crystal & system & functional & remark & result \\
\hline
supported Pd_4 cluster on the θ-TaN(0001) surface with a complete NH layer in the next N positions & lowest-energy isomer identified, without surface reaction & r2SCAN+rVV10 & this method missed its lab check; the program warned about an electronic state; the slab's magnetism may be an artefact; this method wrongly makes the bulk metal magnetic; an idealized termination & energy per atom relative to the bulk metal 2.07 eV \\
adsorbed niobium cluster of 4 atoms on the clean Ti-terminated TiN(111) surface & lowest-energy isomer identified, without surface reaction & RPBE & the same calculation in r2SCAN+rVV10 missed its lab check; the slab's magnetism may be an artefact & energy per atom relative to the bulk metal 0.62 eV; binding energy per atom against free atoms (positive if bound) 5.76 eV; energy to split into adsorbed clusters of 2 and 2 atoms 0.72 eV \\
a 5-atom Ru cluster on Si(111), with one CH3 on each top Si atom & lowest form found, unreacted with the surface & PBEsol & the same calculation in r2SCAN+rVV10 missed its lab check; may include a change of the surface itself; an atom lies within the surface; the lowest form lies wholly beneath the top layer; the flat form isn't level & energy per atom relative to the bulk metal 0.38 eV; binding energy per atom against free atoms (positive if bound) 7.39 eV; energy to split into adsorbed clusters of 3 and 2 atoms 2.58 eV \\
Re_6 adsorbed on TMS-functionalized α-cristobalite SiO₂(101) (2.4 O-TMS and 2.4 OH groups per nm²) & lowest-energy isomer identified, without surface reaction & rev-vdW-DF2 & the same calculation in r2SCAN+rVV10 missed its lab check; may include a change of the surface itself; an atom lies within the surface; rests on an intact structure that is metastable against reacting with the surface & energy per atom relative to the bulk metal 3.38 eV; binding energy per atom against free atoms (positive if bound) 4.71 eV; energy to split into adsorbed clusters of 4 and 2 atoms 7.55 eV \\